an extra Sb atom in organosilicate glass (SiCOH) with CH₂ as a quarter of its bridges (most stable site in each amorphous cell, cell-averaged) was studied in DD-PBE0 on r2SCAN geometries (remark: not checked against measurements; the glass is a bond-switching model), where its (3+/2+) level relative to the valence band maximum equals 1.20 eV, its (2+/1+) level relative to the valence band maximum equals 1.60 eV, its (1+/0) level relative to the valence band maximum equals 3.74 eV and its (0/1-) level relative to the valence band maximum equals 6.13 eV. A Zn atom (bonded to 4 O at 1.95 to 2.00 Å) in indium zinc oxide (amorphous, 1 In per 3 Zn) (non-defective cell, melt-quench realization 2) was studied in HSE06 on r2SCAN geometries (remark: such values missed their lab check; a learned potential made the glass), where its C_Q (e²qQ/h) of ⁶⁷Zn equals -13.1 MHz. Within r2SCAN-D4//PBE0-D3(BJ), the gas-phase reaction SiI3OCH(CH2N(CH3)2)(CH3) → CH3N(CH3)CH2CHCH2 + SiI3OH (remark: not checked against measurements) is found to have an enthalpy change for the reaction at 298 K of 77.8 kJ/mol. Within GGA-PBEsol, the (111)-oriented rocksalt-TiN/fcc-Al heterointerface with Ti termination on the TiN side (from bottom to top, strain no more than 3%, close-packed rows aligned) (remark: the same calculation in r2SCAN missed its lab check; an idealized interface) is found to have a work of adhesion of Al on TiN of 4.29 J/m^2.